First-principles data

Ti₄La₃SrO₁₂ (Pmm2), fluorine substituting for oxygen (F_O) (site 2 of 6), 1 in every 24 substituted
functional: DFT-PBEsol
substitution energy: 1.0 eV

SnGe₃Si₁₀ (R3m), indium substituting for germanium (In_Ge) (site 2 of 3), 1 in every 9 substituted
functional: DFT-PBEsol
substitution energy: 0.8 eV

CoHfGe (P4/nmm), gallium substituting for germanium (Ga_Ge), 1 in every 8 substituted
functional: DFT (r2SCAN)
substitution energy: 0.5 eV

Al₆Co₅Ru (C2/m), iridium substituting for cobalt (Ir_Co) (site 1 of 3), 1 in every 15 substituted
functional: DFT-PBEsol
substitution energy: -0.6 eV

A15 Nb3Pt (Pm-3n), Zn substituting for Nb, 1 in 24
functional: r²SCAN+SOC
remark: doubtful: it includes the strain energy of another functional's geometry
substitution energy: 0.3 eV

CrTa2NbC4 (R3m), Hf substituting for Nb, 1 in 4
functional: DFT-PBEsol
substitution energy: -0.8 eV

Hf3N (R-3c), Ti substituting for Hf, 1 in 24
functional: DFT (r2SCAN)
substitution energy: 0.1 eV

χ-Co₃W, aluminum substituting for cobalt (Al_Co), 1 in every 18 substituted
functional: BEEF-vdW
remark: doubtful: it includes the strain energy of another functional's geometry
substitution energy: -0.1 eV

Al₂In₂NP₃ (Pmm2), carbon substituting for phosphorus (C_P) (site 1 of 2), 1 in every 12 substituted
functional: SevenNet-0 (machine-learned potential)
substitution energy: 2.2 eV

NiTi₂ (Fd-3m), vanadium substituting for titanium (6-fold site), 1 in every 16 substituted
functional: SevenNet-l3i5 (machine-learned potential)
substitution energy: 0.4 eV

Au₄Ti (C2/m), ruthenium substituting for titanium (Ru_Ti), 1 in every 6 substituted
functional: WC
remark: doubtful: it includes the strain energy of another functional's geometry
substitution energy: 3.2 eV

NiCo₁₄Ir (P4/mmm), gallium substituting for cobalt (Ga_Co) (site 5 of 5), 1 in every 28 substituted
functional: r²SCAN+rVV10
remark: doubtful: it includes the strain energy of another functional's geometry
substitution energy: -0.3 eV

SnGeS₂Se₂ (P2₁/m), indium substituting for tin (In_Sn), 1 in every 4 substituted
functional: optB86b-vdW
remark: doubtful: it includes the strain energy of another functional's geometry
substitution energy: 0.3 eV

PdMg₂O₄ (Imma), calcium substituting for magnesium (Ca_Mg) (6-fold site), 1 in every 16 substituted
functional: SevenNet-l3i5 (machine-learned potential)
substitution energy: 0.0 eV

ordered Ga₀.₇₅Al₀.₂₅As (Pmm2), silicon substituting for gallium (Si_Ga) (site 2 of 2), 1 in every 12 substituted
functional: AM05
remark: doubtful: it includes the strain energy of another functional's geometry
substitution energy: 1.5 eV

permingeatite (Cu₃SbSe₄), rhodium substituting for antimony (Rh_Sb), 1 in every 4 substituted
functional: DFT-PBEsol
substitution energy: 0.3 eV